formula & case & method & remark & energy change on moving the solute from a substitutional site in bulk Mo to the segregation site [eV] \\
\hline
W at the Σ19 (116)[1$\bar{1}$0] symmetric tilt grain boundary in bcc Mo & on a Mo site at a distance of 2.6 Å from the grain boundary plane, 1 solute atom per 0.61 nm² of boundary & DFT (r2SCAN) & this method missed its lab check & 0.01 \\